- TiIrO4 (space group Cmmm), (100) surface, 12.8 Å film: PBEsol γ_surf 1.44 J m⁻²
- orthorhombic WTaSi4(100) (space group No. 65), slab thickness = 6.9 Å: PBEsol (remark: doubtful: it includes the strain energy of another functional's geometry) γ_surf 2.49 J m⁻²
- tetragonal Ti4CN3(110) (space group No. 123), slab thickness = 4.3 Å: PET-OMat-S (machine-learned potential) γ_surf 1.35 J m⁻²
- α-Ta2C(10-10) (space group No. 164), slab thickness = 10.7 Å: PBEsol γ_surf 3.95 J m⁻²
- FeGa3 (space group P42/mnm), (100) surface, 6.2 Å film: PET-OMat-S+D3(BJ) (machine-learned potential) γ_surf 1.84 J m⁻²
- Sn2SSe (space group Pmn21), (100) surface, 4.1 Å film: LDA (remark: doubtful: it includes the strain energy of another functional's geometry) γ_surf 0.39 J m⁻²
- TlBi2 (space group P6/mmm), (11-20) surface, 5.8 Å film: PET-OMAD-S (machine-learned potential) γ_surf 0.26 J m⁻²
- β-Si3N4(0001), slab thickness = 7.3 Å: MS2 (remark: doubtful: it includes the strain energy of another functional's geometry) γ_surf 2.98 J m⁻² [experimental value: Si3N4 (phase not stated): mean surface energy 1.8 J/m² (powder, clean, not oxidised)]
- C3Si (space group R3m), (11-20) surface, 7.1 Å film: SevenNet-l3i5 (machine-learned potential) γ_surf 1.00 J m⁻²
- awaruite (Ni3Fe), (111) face, slab thickness = 4.0 Å: PET-OMat-S (machine-learned potential) γ_surf 2.05 J m⁻²
- orthorhombic FeNiB2(010) (space group No. 38), slab thickness = 7.1 Å: PET-OMat-S (machine-learned potential) γ_surf 2.85 J m⁻²
- hexagonal BaTaS3(10-10) (space group No. 194), slab thickness = 17.6 Å: PBE (remark: doubtful: it includes the strain energy of another functional's geometry) γ_surf 0.21 J m⁻²
- C11b NbSi2 (space group I4/mmm), (001) surface, 16.3 Å film: PET-OMat-S (machine-learned potential) γ_surf 1.77 J m⁻²
- rhombohedral MgZnO2(11-20) (space group No. 166), slab thickness = 7.6 Å: PBE γ_surf 1.76 J m⁻²
- cassiterite (SnO2), (110) face, slab thickness = 6.8 Å: r2SCAN (remark: doubtful: it includes the strain energy of another functional's geometry) γ_surf 1.24 J m⁻²
- orthorhombic HfTiN2(010) (space group No. 59), slab thickness = 6.6 Å: MACE-MPA-0 (machine-learned potential) γ_surf 1.37 J m⁻²
- KCaCO3F (space group P-6m2), (11-20) surface, 5.2 Å film: MACE-MPA-0 (machine-learned potential) γ_surf 0.45 J m⁻²
- orthorhombic Cu3Al(100) (space group No. 59), slab thickness = 4.2 Å: PBE γ_surf 1.24 J m⁻²
- orthorhombic Ru3Pt(100) (space group No. 44), slab thickness = 4.1 Å: PBE (remark: doubtful: it includes the strain energy of another functional's geometry) γ_surf 2.73 J m⁻²
- cubic TiMoRe2(110) (space group No. 225), slab thickness = 4.4 Å: PET-OMat-S (machine-learned potential) γ_surf 2.74 J m⁻²
- monoclinic WP2(100), slab thickness = 7.4 Å: PET-OMAD-S (machine-learned potential) γ_surf 1.73 J m⁻²
- hexagonal PbS(10-10) (space group No. 186), slab thickness = 7.1 Å: r2SCAN (remark: doubtful: it includes the strain energy of another functional's geometry) γ_surf 0.30 J m⁻²
- Ba2Ag2PBi (space group P-6m2), (11-20) surface, 9.4 Å film: PET-MAD-S 1.6 (machine-learned potential) γ_surf 0.65 J m⁻²
- wurtzite CdTe (space group P63mc), (10-10) surface, 16.2 Å film: MACE-MPA-0 (machine-learned potential) γ_surf 0.16 J m⁻²